Simulation summary

Rb2HgO2 [I4/mmm], at the lattice parameters of Cs2HgO2; PBEsol (remark: doubtful); hole mass (harmonic mean over directions) 2.853 m_e
3C-SiC [F-43m]; GFN1-xTB (tight binding); hole mass (harmonic mean over directions) 0.725 m_e [experiment: hole mass 0.45 m_e (3C)]
In2BP3 [I-4m2]; PBE+D3 (remark: doubtful: the gap is so narrow that the bands may be inverted); hole mass (harmonic mean over directions) 0.145 m_e
wurtzite Si0.5Ge0.5 [P6_3mc]; PBEsol; hole mass (harmonic mean over directions) 0.171 m_e; shear modulus (Hill average) 57.15 GPa; Young's modulus (Hill average) 138.9 GPa; elastic constant C11 167.2 GPa; elastic constant C12 45.03 GPa
Na2LiF3 [Immm]; PBEsol (remark: doubtful); hole mass (harmonic mean over directions) 2.617 m_e
GaAlN2 [R3m], at 4.5 GPa; PBEsol+SOC; hole mass (harmonic mean over directions) 0.517 m_e
delafossite CuInO2 [R-3m]; TPSS (remark: doubtful); hole mass (harmonic mean over directions) 3.384 m_e
RbInTe2 [I4/mcm]; r²SCAN+rVV10; hole mass (harmonic mean over directions) 0.698 m_e
zinc blende BAs, -0.8% isotropic strain within the (111) plane; PBE; hole mass (harmonic mean over directions) 0.234 m_e
B2AsSb [R3m]; PBE; hole mass (harmonic mean over directions) 0.225 m_e
zinc blende CdSe [F-43m], +1.6% isotropic strain within the (111) plane; LDA; hole mass (harmonic mean over directions) 0.146 m_e; energy relative to the unstrained cell 3.909 meV/atom; mean in-plane stress, positive in tension 1.407 GPa [experiment: unstrained CdSe (P63mc): hole mass 0.6 m_e]
zinc blende ZnSe [F-43m], uniaxial [001] strain of +1%; WC; hole mass (harmonic mean over directions) 0.209 m_e; energy relative to the unstrained cell 0.233 meV/atom; uniaxial stress, positive in tension 0.418 GPa [experiment: unstrained ZnSe (zincblende, F-43m): hole mass 0.6 m_e]
perovskite KMgF3 [Pm-3m], at 9 GPa; r2SCAN (remark: doubtful); hole mass (harmonic mean over directions) 2.323 m_e
Ba2SeO [P4/mmm]; SCAN (remark: doubtful); hole mass (harmonic mean over directions) 1.149 m_e
pyrite-type MgSe2; PBEsol; hole mass (harmonic mean over directions) 0.707 m_e
ordered In0.5Al0.5P [P-4m2], at the lattice parameters of GaAlP2; vdW-DF-C09; hole mass (harmonic mean over directions) 0.280 m_e
In2AlN3 [Imm2]; PBEsol (remark: doubtful); hole mass (harmonic mean over directions) 0.211 m_e
BeHgS2 [R3m], +1.2% uniaxial strain along [0001]; PBEsol; hole mass (harmonic mean over directions) 0.302 m_e; shear modulus (Hill average) 29.75 GPa; Young's modulus (Hill average) 78.00 GPa; elastic constant C11 95.27 GPa; elastic constant C12 41.34 GPa
cristobalite-type BAsO4, P = 2.5 GPa; PBEsol (remark: doubtful); hole mass (harmonic mean over directions) 2.280 m_e
CsLuS2 [R-3m]; PBEsol; hole mass (harmonic mean over directions) 0.480 m_e; shear modulus (Hill average) 29.84 GPa; Young's modulus (Hill average) 74.06 GPa; elastic constant C11 87.97 GPa; elastic constant C12 23.03 GPa
w-BN [P6_3mc], +1.5% [11-20]/[0001] shear strain; WC; hole mass (harmonic mean over directions) 0.704 m_e
B1 BaS, +1% isotropic strain within the (001) plane; PBEsol; hole mass (harmonic mean over directions) 0.554 m_e; shear modulus (Hill average) 25.34 GPa; Young's modulus (Hill average) 63.58 GPa; energy relative to the unstrained cell 2.056 meV/atom; mean in-plane stress, positive in tension 1.083 GPa
ordered Na0.75Li0.25Br [Pm-3m]; PBE; hole mass (harmonic mean over directions) 1.014 m_e; shear modulus (Hill average) 12.13 GPa; Young's modulus (Hill average) 30.45 GPa; highest zone-centre vibration of the computed cell 157.4 cm⁻¹; Poisson's ratio (Hill average) 0.255; longitudinal speed of sound in a polycrystal 3.421 km/s
antifluorite Rb2S [Fm-3m], uniaxial [001] strain of +0.75%; r2SCAN (remark: doubtful); hole mass (harmonic mean over directions) 2.816 m_e
half-Heusler ZrNiGe [F-43m]; PBEsol; hole mass (harmonic mean over directions) 0.598 m_e; shear modulus (Hill average) 86.34 GPa; Young's modulus (Hill average) 217.8 GPa; elastic constant C11 268.9 GPa; elastic constant C12 93.77 GPa
cubic K3Bi [Fm-3m], P = 1 GPa; GLLB-SC (remark: doubtful); hole mass (harmonic mean over directions) 0.639 m_e
NaInSe2 [R-3m]; PW91; hole mass (harmonic mean over directions) 0.597 m_e
NaZnF3 [Pm-3m]; PBEsol (remark: doubtful); hole mass (harmonic mean over directions) 1.083 m_e
Rb3LiI4 [Pm-3m]; r2SCAN; hole mass (harmonic mean over directions) 1.069 m_e
ordered In0.5Al0.5N [R3m], +1.6% isotropic strain within the (0001) plane; revPBE+D3(BJ); hole mass (harmonic mean over directions) 0.352 m_e; energy relative to the unstrained cell 6.233 meV/atom; mean in-plane stress, positive in tension 5.016 GPa
ScInN2 [P-4m2]; PBE; hole mass (harmonic mean over directions) 1.159 m_e
ordered Li2Te0.25S0.75 [Pm-3m]; LDA; hole mass (harmonic mean over directions) 0.607 m_e